DFT results

cubic Zn4Se3S (space group Pm-3m, #221)
functional: DFT (PBEsol)
remark: without LO-TO splitting
highest optical phonon frequency at Γ: 188 cm^-1

LiOH (space group P4/nmm), +2% biaxial strain in the (001) plane, other dimensions held
functional: rev-vdW-DF2
directionally averaged hole effective mass (harmonic mean): 1.933 m0
E(ε) − E(0): 1.095 meV atom⁻¹
average in-plane normal stress (+ tensile, − compressive): 1.596 GPa

orthorhombic Cr2NbSi6 (space group C222, #21), (001) in-plane biaxial strain of -2%
functional: TPSS
electronic density of states near the Fermi level (within about 0.2 eV): 0.472 states/eV per atom

NbW2MoS8 (space group P3m1), +1.6% biaxial strain in the (0001) plane
functional: PBE+D3(BJ)
average volume per atom: 18.1 Å³/atom

orthorhombic Pb4SSeTe2 (space group Pmm2, #25), (010) in-plane biaxial strain of +1.6%
functional: DFT (PBE)
average volume per atom: 32.8 Å³/atom

PtNiGeSi (space group P21/m), +2% uniaxial strain along [100]
functional: DFT (PBE)
longest Ge bond length in the first coordination shell: 2.631 Å
strain averaged over the two transverse directions: -0.741 %

tetragonal NiPdSi2 (space group P4mm, #99), 3 GPa
functional: DFT (PBE)
electronic density of states near the Fermi level (within about 0.2 eV): 0.276 states/eV per atom
mean magnitude of the group velocity on the Fermi surface: 6.435 10⁵ m/s

cubic KF (space group Fm-3m, #225)
functional: r2SCAN meta-GGA
calculated E_g: 6.93 eV
experiment: band gap = 10.7 eV (rocksalt)

chalcopyrite MgSiP2, (001) in-plane biaxial strain of -1.5%
functional: PET-OMAD-S (machine-learned potential)
E(ε) − E(0): 1.921 meV atom⁻¹
average in-plane normal stress (+ tensile, − compressive): -1.008 GPa

trigonal Ga2In2SSe3 (space group P3m1, #156), 1 GPa
functional: GW (G0W0 from PBE)
calculated smallest valence-to-conduction band gap at the same k-point: 1.370 eV

Zr3WMo2N6 (space group P3m1)
functional: LAK
electronic density of states near the Fermi level (within about 0.4 eV): 0.425 states/eV per atom

monoclinic Ta2ScLuO8 (space group P2, #3), +2.25% uniaxial deformation along [001], cell otherwise fixed
functional: DFT (PBE)
calculated E_g: 3.95 eV

orthorhombic V2TiHfSi4 (space group Pmmm, #47)
functional: DFT (PBEsol)
electronic density of states near the Fermi level (within about 0.2 eV): 0.578 states/eV per atom

WTe2, freestanding sheet
functional: Stillinger-Weber (force field)
lowest q = 0 optical phonon frequency ν_opt (minus sign if imaginary): 111.2 cm^-1

ZnN4H8Br2 (space group C2/m), -1% biaxial strain in the (001) plane
functional: r2SCAN meta-GGA
m_e*: 0.59 m0

In2TaNb3Ge4Sb2 (space group I4mm)
functional: r²SCAN+rVV10
remark: doubtful: it includes the strain energy of another functional's geometry
enthalpy of formation: -0.19 eV atom⁻¹

Si2AsP, sheet, +2% biaxial strain in its plane
functional: revTPSS
remark: doubtful
VBM depth below vacuum: 5.77 eV

rhombohedral AlInPSb (space group R3m, #160), (0001) in-plane biaxial strain of -2%
functional: DFT (PBE)
average volume per atom: 27.4 Å³/atom

rhombohedral IrTiO3 (space group R3c, #161), 5 GPa
functional: revPBE
net spin moment: 0.19 Bohr magnetons per atom

Sr2ScNbO6 (space group I4/m), +1.5% uniaxial strain along [100]
functional: DFT (PBEsol)
remark: doubtful: the result may have an error that comes from the set-up or the analysis
m_e*: 0.77 m0

Cu2Ga2S3Se (space group C2), C2 order with 42% unlike pairs
functional: PET-OMat-S+D3(BJ) (machine-learned potential)
enthalpy of formation: -0.59 eV atom⁻¹

rhombohedral AlGa3O6 (space group R-3, #148)
functional: DFT (PBEsol)
enthalpy of formation: -2.22 eV atom⁻¹

NiCu5 (space group C2/m), -0.75% biaxial strain in the (001) plane
functional: DFT (PBEsol)
electronic density of states near the Fermi level (within about 0.2 eV): 0.411 states/eV per atom
E(ε) − E(0): 1.536 meV atom⁻¹
average in-plane normal stress (+ tensile, − compressive): -2.713 GPa

cubic MnInF4 (space group P-43m, #215)
functional: DFT (PBEsol)
enthalpy of formation: -1.94 eV atom⁻¹